When Cr₂Ru₃Ga (space group P4/mmm) is calculated with BEEF-vdW (remark: doubtful: it includes the strain energy of another functional's geometry), the formation energy is 0.0 eV/atom. We ran r²SCAN-L on Pd₂CuPb (space group Pmmn) (remark: doubtful: it includes the strain energy of another functional's geometry) and found that its formation energy is -0.1 eV/atom. We ran DFT (LDA) on RuAgP (space group F4̄3m) and found that its formation energy is 0.0 eV/atom. When Ba₂IrNiZn₆ (space group R3̄m) is calculated with DFT-PBEsol, the formation energy is -0.3 eV/atom.